transition-state theory on HSE06-D3(BJ)//r²SCAN+rVV10 gives the reaction O-H* + Ti(NMe2)4 → O-Ti(NMe2)3* + HNMe2 (Ti(NMe2)4 = tetrakis(dimethylamido)titanium) on amorphous TiO$_2$ with 4.1 OH/nm² (A = 1.46 nm², P = 10 Pa) (remark: r2SCAN+rVV10 missed its lab check on sticking probabilities; an upper limit; no saddle was found; one patch of a glass that a learned potential made) a log10(net TOF / s⁻¹) at 150 °C, without competing reactions of 4.2, a log10(net TOF / s⁻¹) at 250 °C, without competing reactions of 4.2, a log10(net TOF / s⁻¹) at 350 °C, without competing reactions of 4.1 and a log10(net TOF / s⁻¹) at 450 °C, without competing reactions of 4.1.